DFT results

Formula	Space group	System	Theory	Result
VTi2Si3C6	P3m1, no. 156	at 6 GPa	DFT-r2SCAN	density of electronic states g(E) within roughly 0.4 eV on either side of the Fermi level 0.269 states/eV per atom
K2CdSiTe4	I-42m, no. 121	-	PET-MAD-S 1.6 (machine-learned potential)	elastic stiffness coefficient c44 9.30 GPa; ν (Hill average) 0.258; longitudinal acoustic velocity (polycrystalline average) 2.769 km s⁻¹; v_t (polycrystal) 1.581 km s⁻¹; Debye temperature from elastic constants 162.6 K